DFT results

## rutile TiO2 with 1 Pb for Ti and 2 Ta for Ti in 8 formula units, lowest arrangement found, stress-free, space group Cm
r²SCAN+rVV10 results
remark: not checked against measurements
largest displacement of O from its ideal site: 0.45 Å

## clean Co(0001) vs. amorphous SiO2 with 4.1 OH/nm², initial uptake of HfCl4 after the inhibitor butanal (100 Pa; a layer with a one-molecule gap in each cell wherever it stays), precursor supplied at 10 Pa
transition-state theory on r²SCAN+rVV10 (no better than guessing on published processes) results
remark: this method missed its lab check on sticking probabilities; first steps on ideal surfaces, not a film's selectivity; one patch of a glass that a learned potential made; the limits are for a further step that takes 1 s or no time; the slab has a lower form; this approach missed its lab check on selectivity; uptake on Co(0001) is rough
lower limit of log10 of the uptake rate on Co(0001) over that on SiO2 (350 °C): -8.4
upper limit of log10 of the uptake rate on Co(0001) over that on SiO2 (350 °C): -6.8

## indium nitride in P63mc, #186, (10-10) IDB*, 2% in-plane biaxial compression
r2SCAN results
remark: not checked against measurements
fault energy: 253 mJ/m²

## gaseous SnH3(OSiMe3)
PBE0-D3(BJ) results
dipole moment: 1.17 D
HOMO energy: -7.69 eV
calculated HOMO-LUMO gap: 7.16 eV
zero-point energy: 354.7 kJ/mol
standard entropy at 298 K: 452 J/(mol K)
harmonic wavenumber of the strongest infrared band: 979 cm-1

## shorted metal-ferroelectric-metal structure of Pca2_1 HfO2(001) with W(110) as top and bottom electrodes, 4 cation layers in the film, W (bcc, Im-3m) strained to the film's in-plane lattice, sharp-interface monodomain model, P defined with respect to cubic fluorite
r²SCAN+rVV10 results
remark: not checked against measurements
mean out-of-plane polar cation-anion offset in the bulk: 0.29 Å

## Si0.5Ge0.5(100)-(2×1) with its dimer atoms each bearing one Cl, etch step (*Si)SiCl3 + Cl(g) → *Si• + SiCl4(g) (Cl• breaking the last Si-Si back bond; once the site has reacted with 2 Cl2), 1.22 nm² supercell
r²SCAN+rVV10 results
remark: this method missed its lab check on barriers; includes the strain of a crowded layer; one random arrangement of the alloy; other bonds change too; semilocal DFT tends to lower or remove radicals' barriers
reverse barrier (from the adsorbed products): 4.60 eV

## vitreous Hf2Si2O5N2, reaction Hf-N + H2O → Hf-OH + H-N of one molecule with one Hf-N bond, at one 2.01 Å bond picked for a low transition state, with the attacked Hf bonded to 3 O and 2 N, and the leaving N to 4 Hf at angles of 96°, 103° and 151° to the bond, at the transition state
r²SCAN+rVV10 results
remark: a learned potential made the glass; other bonds change too; the attacked bond doesn't fully break
imaginary wavenumber with the rest of the glass held still: 690 cm-1
distance from the attacked Hf to the leaving N: 2.07 Å
distance from the attacked Hf to the molecule's O: 2.50 Å
distance from the molecule's O to the transferred H: 1.14 Å
distance from the leaving N to the transferred H: 1.47 Å

## second transition state in the aqueous cleavage of the Si-Br bond of Si(SiH3)3-Br (a cluster model of silicon after a halogen's etch) by water (helped by NH4⁺), 3 further explicit waters, etchant at 1 mol/L, associative path; at this point: Si-Br breaks and H transfer
ωB97M-V/SMD//B3LYP-D4 results
Si-Br Wiberg bond order (bond to the leaving group): 0.23
intrinsic atomic orbital charge on the central Si: 0.35 e
intrinsic atomic orbital charge on the leaving Br: -0.66 e